First-principles data

Crystal, Symmetry, Functional, Remark, Result, expt.
RaFe2F7 (radium iron fluoride), P-1, r2SCAN+U shifted to the HSE06 gap, -, refractive index at long wavelengths 1.60; electronic permittivity 2.56; refractive index at 589 nm 1.63; birefringence at long wavelengths 0.021; birefringence at 589 nm 0.026; onset of direct absorption at 1 per μm 3.35 eV, -
FrSnSe3 (francium tin selenide), P-1, r2SCAN+rVV10, -, energy of formation -0.8 eV/atom, -
NdOF, Pnma, HSE06 hybrid DFT, 4f levels left out, computed band gap 6.5 eV, -
Pb2NbO2(SeO3)2Cl, P21, HSE06 hybrid DFT, -, computed least direct gap 3.75 eV; computed band gap with spin-orbit coupling 3.58 eV; computed least direct gap with spin-orbit coupling 3.76 eV, Pb2NbO2(SeO3)2Cl (monoclinic): band gap = 3.67 eV
MgRh6B5 (magnesium rhodium boride), C2/m, r2SCAN meta-GGA, -, nearest neighbours (B–B) 1.79 Å; nearest neighbours (Rh–B) 2.03 Å; nearest neighbours (Mg–B) 2.57 Å, -
Y4Ru2In5, P2/m, r2SCAN meta-GGA, -, field gradient Vzz (Ru) 7.04 ×10²¹ V/m²; field gradient's asymmetry (Ru) 0.83; quadrupole coupling size (Ru) 78.3 MHz; highest NQR line (Ru) 21.3 MHz, -
Sr5Al2Si7 (strontium aluminum silicide), C2/m, r2SCAN meta-GGA, -, shear modulus 33.7 GPa; Young's modulus 82.2 GPa; Poisson ratio 0.22; density 3.27 g/cm³; hydrostatic bulk modulus 49.2 GPa; universal anisotropy index 0.06, -
KNaSnF6 (potassium sodium tin fluoride), Pna2_1, r2SCAN shifted to the HSE06 gap, -, onset of direct absorption at 1 per μm 8.11 eV; computed onset above band gap 0.23 eV; onset of direct absorption at 10 per μm 8.53 eV; direct absorption at 589 nm 0.00 per μm; efficiency of an ideal solar cell 0.5 μm thick by direct absorption 0.0 %, -
Sr-In-Sn compound Sr5In5Sn, P-6m2, r2SCAN meta-GGA, -, "electrons per atom (filled shells, In 5s) 1.2; band centre from the Fermi level (filled shells, In 5s) -5.38 eV; electrons per atom (filled shells, In 5p) 2.6; band centre from the Fermi level (filled shells, In 5p) -2.30 eV; electrons per atom (filled shells, Sn 5s) 1.7; band centre from the Fermi level (filled shells, Sn 5s) -6.63 eV", -
Au-In-Al compound AuInAl, P4/nmm, r2SCAN meta-GGA, -, "electrons per atom (filled shells, Au 5d) 9.5; band centre from the Fermi level (filled shells, Au 5d) -5.92 eV; electrons per atom (filled shells, In 5s) 1.1; band centre from the Fermi level (filled shells, In 5s) -5.90 eV; electrons per atom (filled shells, In 5p) 2.1; band centre from the Fermi level (filled shells, In 5p) -3.61 eV", -
C2H10As2N2O4, C2/c, r2SCAN+rVV10, -, field gradient Vzz (N) 3.40 ×10²¹ V/m²; field gradient's asymmetry (N) 0.30; quadrupole coupling size (N) 1.68 MHz; highest NQR line (N) 1.39 MHz, -
Zn2PtBr8 (zinc platinum bromide), C2/m, r2SCAN+rVV10, -, nearest neighbours (Zn–Br) 2.32 Å; nearest neighbours (Pt–Br) 2.49 Å, -
KScH2As2O8, C2/c, r2SCAN meta-GGA, -, distance to the next valence band 0.00 eV, -
Ca-Pt-Al-Sn compound Ca2Pt2Al3Sn, Cm, r2SCAN meta-GGA, -, interband ε2 (3 eV) 13; interband ε2 (5 eV) 5.1, -
AgGa5S8, P-42m, r2SCAN meta-GGA, -, field gradient Vzz (Ag) -6.26 ×10²¹ V/m²; field gradient's asymmetry (Ag) 0.00, -
NdC6N9, Cmcm, r2SCAN meta-GGA, -, nearest neighbours (C–N) 1.16 Å; nearest neighbours (Nd–N) 2.52 Å, -